Relaxed structures from a DFT study of interstitial Ar in Al4Sb3As (P-43m)

They can include metastable forms and reference structures, such as a clean host or a free molecule. Learned potentials proposed many of the starting structures, and made any amorphous part.

A periodic cell (Al24ArAs6Sb18), relaxed in DD-RSH-CAM:
49
Lattice="-6.0351 -6.0351 6.0351 -6.0351 6.0351 6.0351 -6.0351 0 -12.0703" pbc="T T T"
Al -7.516 1.443 -7.495
Sb -9.063 -3.009 -6.131
As -5.994 0.047 -6.079
Sb -9.061 3.017 -6.05
As -12.067 -0.001 -6.027
Al -10.68 -4.644 -4.645
Al -7.426 -1.388 -4.64
Al -4.579 1.444 -4.56
Al -10.633 1.482 -4.595
Sb -12.167 -3.009 -3.027
Ar -9.049 -3.017 -3.025
Sb -3.01 -0.008 -3.013
Sb -9.052 0.098 -3.015
Sb -12.079 3.019 -3.015
Al -13.523 1.443 -1.473
Al -10.681 -1.385 -1.386
Al -4.547 -1.44 -1.417
Al -7.469 1.482 -1.435
Al -10.621 4.552 -1.435
As -6.036 0.001 -0.003
Sb -9.043 3.018 0.019
Sb -9.041 -3.009 0.093
As -12.112 0.049 0.052
Al -13.52 -1.484 1.442
Al -4.59 1.45 1.434
Al -7.465 -1.433 1.48
Al -10.586 1.445 1.466
Al -7.479 4.568 1.475
Sb -12.061 -3.015 3.019
Sb -6.034 -3.022 3.02
Sb -15.087 -0.095 3.022
Sb -9.038 0.001 3.041
Sb -3.027 0.002 2.995
Sb -11.971 3.029 3.032
Sb -6.034 2.992 3.02
Al -7.486 -4.591 4.574
Al -10.605 -1.461 4.581
Al -4.602 -1.43 4.556
Al -7.476 1.448 4.606
Al -4.588 4.569 4.565
Al -13.452 1.388 4.652
Sb -9.054 -3.033 6.017
As -6.074 5.984 5.992
As -12.026 -0.053 6.086
Sb -9.049 3.002 6.057
Al -7.517 -1.443 7.456
Al -10.615 1.445 7.503
Al -7.495 4.574 7.491
Sb -9.057 -0.01 9.05

A periodic cell (Al24ArAs6Sb18, charge +1, net moment 1 μB), relaxed in DD-RSH-CAM:
49
Lattice="-6.0351 -6.0351 6.0351 -6.0351 6.0351 6.0351 -6.0351 0 -12.0703" pbc="T T T"
Al -7.531 1.432 -7.494
Sb -9.058 -2.883 -6.265
As -6.054 0.007 -6.044
Sb -9.055 3.026 -6.028
Al -11.186 -4.043 -5.158
Al -7.503 -1.458 -4.604
Al -10.615 1.449 -4.582
Al -4.534 1.391 -4.614
Ar -9.312 -4.064 -3.269
Sb -3.016 -0.073 -3.058
Sb -12.294 -2.883 -3.029
Sb -9.056 -0.013 -3.029
Sb -15.095 0.07 -2.973
Sb -5.957 2.938 -3.034
Sb -12.059 3.033 -3.033
Al -10.622 -1.466 -1.472
Al -4.601 -1.455 -1.454
Al -13.467 1.443 -1.454
Al -7.486 1.438 -1.464
Al -10.674 4.511 -1.353
Sb -9.029 -3.057 -0.012
As -12.026 0.01 0.001
As -6.048 -0.006 -0.019
Sb -9.047 2.948 0.063
Al -13.395 -1.534 1.378
Al -7.513 -1.435 1.424
Al -4.607 1.477 1.387
Al -1.473 -1.442 1.456
Al -10.607 1.406 1.518
Al -7.438 4.539 1.458
Sb -3.034 0.064 2.939
Sb -6.085 -2.986 3.01
Sb -12.075 2.987 3.033
Sb -6.012 2.991 3.028
Sb -9.035 -0.022 3.051
Sb -14.458 -0.714 3.625
Al -7.538 -4.61 4.512
Al -4.652 -1.323 4.464
Al -10.605 -1.472 4.583
Al -7.487 1.466 4.591
Al -13.284 1.36 4.809
Sb -9.042 -3.027 5.999
As -6.046 0.037 6.033
Sb -9.049 3.039 6.026
As -6.089 5.994 5.959
As -11.879 -0.054 6.213
Al -7.609 -1.33 7.424
Al -10.562 1.533 7.568
Al -10.593 -1.456 10.59
